formula; space group; method; CIE 1976 lightness; CIELAB a*; CIELAB yellow-blue coordinate b*; C* (CIELAB color)
PdAgAu; C2; r²SCAN; 81; 0.00; 5; 5
Fe₄IrGa; P4/mmm, No. 123; r²SCAN; 79; 2; 1; 2
Sc₂Rh₃In; P4/mmm, No. 123; r²SCAN; 72; 3; 12; 12
ScZr₂InB; P4/mmm, No. 123; r²SCAN; 77; 1; -5; 5